Computed values

monoclinic lanthanum tantalate, missing O atom (v_O) | the study of a defect in HSE06 (with r2SCAN's lattice and size correction) | defect's donor level by HSE06, below the conduction-band bottom: 0.71 eV | defect's deepest level by HSE06, from the nearer band edge: 1.04 eV
Be₂TeSe (R3m), H interstitial defect (Hᵢ) | the study of a defect in HSE06 (with r2SCAN's lattice and size correction) | defect's donor level by HSE06, below the conduction-band bottom: 2.01 eV | defect's acceptor level by HSE06, above the valence-band top: 0.53 eV | defect's deepest level by HSE06, from the nearer band edge: 0.53 eV | formation energy of interstitial H⁺ at the valence-band top, from H2 gas, by HSE06: 1.70 eV
Ag₃TaTe₂Se₂ (Cmm2), H interstitial defect (Hᵢ) | the study of a defect in HSE06 (with r2SCAN's lattice and size correction) | defect's donor level by HSE06, below the conduction-band bottom: 1.29 eV | defect's acceptor level by HSE06, above the valence-band top: 0.74 eV | defect's deepest level by HSE06, from the nearer band edge: 0.74 eV | formation energy of interstitial H⁺ at the valence-band top, from H2 gas, by HSE06: 1.54 eV
Zn₄GeTe₅ (I4̄), H interstitial defect (Hᵢ) | the study of a defect in HSE06 (with r2SCAN+rVV10's lattice and size correction) | defect's donor level by HSE06, below the conduction-band bottom: 1.60 eV | defect's acceptor level by HSE06, above the valence-band top: 0.49 eV | defect's deepest level by HSE06, from the nearer band edge: 0.49 eV | formation energy of interstitial H⁺ at the valence-band top, from H2 gas, by HSE06: 1.28 eV